Computed values

HSE06 predicts that neutral Mg on the Cu site in Mg-Pd-Cu compound Mg3PdCu in Cmcm, No. 63 (vs. pure elements, 30 atoms/cell) (remark: doubtful: it includes the strain energy of another functional's geometry) has an energy of formation of 0.38 eV. vdW-DF-cx gives a (001)-oriented slab of V-Pd compound VPd (~12 Å thick, outermost Pd replaced by Ni) a density of electronic states g(E) within roughly 0.2 eV on either side of the Fermi level of 1.275 states/eV per atom. PET-OMAD-S (machine-learned potential) predicts that KTlCl4 in I41/a has a second-order elastic constant C44 of 4.22 GPa, a polycrystalline Poisson's ratio ν (Hill average) of 0.337, a speed of sound (longitudinal, polycrystalline) of 2.295 km s⁻¹, a transverse sound velocity vt of the polycrystalline aggregate of 1.139 km s⁻¹ and a Debye temperature from elastic wave velocities of 122.3 K. r²SCAN gives the Ba-Ga compound BaGa3 in P6_3/mmc, No. 194 a V/N of 26.1 Å3/atom. PBEsol predicts that a Cu2HfSSe2(001) slab in C2/m, No. 12 (6.6-Å-thick slab) has an electron affinity χ of 3.89 eV. HSE06 gives the (100) surface of Mg2ZnS2Se in Cmc21 (17.9 Å film) a surface energy per unit area of 0.57 J m-2. PBEsol gives a MgCN2(11-20) slab in R-3m, No. 166 (8.2-Å-thick slab) an electron affinity χ of 1.83 eV. PBEsol0 predicts that Cd4MgSTe4 in P1, No. 1 has a calculated VBM–CBM gap of 2.12 eV. HSE06 predicts that an Ag-on-Rh substitution in Nb-Rh compound NbRh in P4/mmm, No. 123 (substituted fraction x = 1/16) has a density of electronic states g(E) within roughly 0.4 eV on either side of the Fermi level of 0.645 states/eV per atom. r²SCAN+D3(BJ) predicts that the (010) face of Ba-Sn-Bi compound Ba2SnBi2 in Immm, No. 71 (11.1-Å-thick slab) (remark: doubtful: it includes the strain energy of another functional's geometry) has a surface energy per unit area of 0.51 J m-2. PBEsol gives La substituting for Ca in Ca2MgCu4Si3 in C222 (1 in 6) a density of electronic states g(E) within roughly 0.4 eV on either side of the Fermi level of 0.421 states/eV per atom. HISS predicts that neutral In on the Sb site (site 1 of 2) in In5AsSb4 in C2/m, No. 12 (supercell of 30 atoms) has a density of electronic states g(E) within roughly 0.4 eV on either side of the Fermi level of 0.416 states/eV per atom. PBEsol gives the (10-10) face of tantalum chromium aluminum carbide TaCrAlC in P6_3mc, No. 186 (10.3-Å-thick slab) a density of electronic states g(E) within roughly 0.2 eV on either side of the Fermi level of 0.740 states/eV per atom, a DOS spin polarization near EF of 2.84 % and a highest spin moment of any atom of 2.017 μB. HSE06 predicts that the (100) face of zinc tantalum oxide ZnTa2O6 in Imm2, No. 44 (11.3-Å-thick slab) has an electron affinity χ of 2.69 eV. HSE06 gives a Mn-on-Cu substitution in YCuBC in P4/nmm, No. 129 (substituted fraction x = 1/8) (remark: doubtful: a missing or small moment may come from starting with too little spin, or none) a density of electronic states g(E) within roughly 0.4 eV on either side of the Fermi level of 0.169 states/eV per atom. r²SCAN gives a neutral Gd vacancy defect in gadolinium copper antimonide Gd3Cu3Sb4 in I-43d, No. 220 (vs. pure elements, 40 atoms/cell) an energy of formation of 4.22 eV.